Simulation summary

According to LDA, FeCoNi2 (P4/mmm, no. 123) has a D(E) averaged from about 0.4 eV below to about 0.4 eV above E_F of 0.999 states/eV per atom, a degree of spin polarisation around E_F of -35.19 % and a maximum local spin moment of 2.596 μB.

At the LDA level, Ga2Se2S (I41md, no. 109) shows a calculated bandgap energy of 1.80 eV.

According to PBEsol+U, CeSeBr (P4/nmm, no. 129) has a D(E) averaged from about 0.4 eV below to about 0.4 eV above E_F of 0.929 states/eV per atom, a degree of spin polarisation around E_F of 98.61 % and a maximum local spin moment of 0.981 μB.

At the r2SCAN level, HfFeIr2Co2AlGa (P-4m2, no. 115) ((1+1) SL) shows a net magnetic moment μ of 0.75 μ_B/atom.

According to r2SCAN, CsCl-type RhGa has a calculated bandgap energy of 0.00 eV.

According to PET-OMAD-S (machine-learned potential), Hf2Zr2C (P4mm) (2 + 2 superlattice) has a compression modulus of 128 GPa.

At the MACE-MPA-0 (machine-learned potential) level, V2CoIrNi2Si6 (Pc, no. 7) ((2+2) SL) shows a V/N of 14.1 Å³ per atom.

According to vdW-DF-cx, Y4O (C2/c) (remark: doubtful: it includes the strain energy of another functional's geometry) has a ΔE_f of -1.19 eV/atom.

At the PBEsol level, ScGaInAlN4 (P1) (2 + 2 superlattice) shows a V/N of 12.7 Å³ per atom.

At the PET-OMat-S (machine-learned potential) level, CoAlGe (Pnma, no. 62) shows a ΔE_f of -0.32 eV/atom.

At the RPA@PBEsol level, FeIr2Co (P4/mmm) (remark: doubtful: it includes the strain energy of another functional's geometry) shows a ΔE_f of 0.01 eV/atom.

According to SevenNet-0 (machine-learned potential), Sc4RuAg2Ga (R-3m, no. 166) has a ΔE_f of -0.49 eV/atom.